First-principles data

Formula, Case, Functional, Shortest bond length Co-Co [Å], Longest bond length Co-Co [Å], Bond length Co-Cl (to the adsorbate) [Å], Bond length Co-Zr (to the adsorbate) [Å]
Co(0001) (clean surface), "surface Co atom (bonded to 9 Co, and to Cl and Zr of the adsorbate; 0.1 Å above the adsorbate-free surface's top heavy atom; one of 2 alike) beside intact adsorbed ZrCl4, at a coverage of 1.19/nm²", r2SCAN+rVV10, 2.46, 2.52, 2.49, 3.14